Relaxed structures from a DFT study of these cases:
- a 2-atom Co cluster on bare RuAl(110)
- a single Co adatom on bare RuAl(110)
- a 3-atom Co cluster on bare RuAl(110)
- a 4-atom Co cluster on bare RuAl(110)
- a 5-atom Co cluster on bare RuAl(110)
- a 6-atom Co cluster on bare RuAl(110)

They can include metastable forms and reference structures, such as a clean host or a free molecule. Learned potentials proposed many of the starting structures, and made any amorphous part.

A slab (Al32Co6Ru32, net moment 12.3 μB), relaxed in RPBE with the first 32 atoms held:
70
Lattice="11.9071 0 0 -5.9535 8.4196 0 0 0 24.8" pbc="T T F"
Al 1.488 0 2
Al 4.465 0 2
Al 7.442 0 2
Al 10.419 0 2
Ru 0 2.105 2
Ru 2.977 2.105 2
Ru 5.954 2.105 2
Ru 8.93 2.105 2
Al -1.488 4.21 2
Al 1.488 4.21 2
Al 4.465 4.21 2
Al 7.442 4.21 2
Ru -2.977 6.315 2
Ru 0 6.315 2
Ru 2.977 6.315 2
Ru 5.954 6.315 2
Ru 0 0 4.105
Ru 2.977 0 4.105
Ru 5.954 0 4.105
Ru 8.93 0 4.105
Al -1.488 2.105 4.105
Al 1.488 2.105 4.105
Al 4.465 2.105 4.105
Al 7.442 2.105 4.105
Ru -2.977 4.21 4.105
Ru 0 4.21 4.105
Ru 2.977 4.21 4.105
Ru 5.954 4.21 4.105
Al -4.465 6.315 4.105
Al -1.488 6.315 4.105
Al 1.488 6.315 4.105
Al 4.465 6.315 4.105
Al 1.517 0.007 6.242
Al 4.474 -0.001 6.25
Al 10.384 0.006 6.218
Al -1.479 4.211 6.25
Al 4.43 4.204 6.218
Al 7.471 4.203 6.242
Ru 0.008 6.315 6.238
Ru 2.947 6.315 6.222
Ru 5.959 6.315 6.229
Al 7.445 0.011 6.251
Ru 0.002 2.098 6.268
Ru 2.982 2.099 6.268
Ru 5.956 2.112 6.267
Ru 8.936 2.111 6.268
Al 1.491 4.199 6.25
Ru -2.969 6.315 6.263
Al 4.429 6.315 8.219
Al 7.355 6.315 8.334
Ru 5.99 0.01 8.387
Ru -0.038 0.073 8.367
Al 4.439 2.054 8.441
Al -1.515 2.156 8.441
Ru 5.915 4.137 8.367
Ru 0.036 4.2 8.387
Al -1.422 6.315 8.405
Al 1.5 6.315 8.421
Al 1.532 2.104 8.45
Al 7.485 2.107 8.45
Ru 3.002 4.215 8.479
Ru -2.966 4.252 8.487
Ru -2.966 8.378 8.487
Ru 3.001 8.415 8.479
Co 7.229 4.5 10.345
Co 4.814 5.162 10.335
Co -3.158 6.314 10.309
Co 4.813 7.469 10.334
Co -4.678 8.13 10.345
Co 6.665 6.315 11.629
